DFT results

According to PBEsol, La2Ru2GeSi (P4mm) (at 4 GPa) has a volume of 20.1 Å3/atom.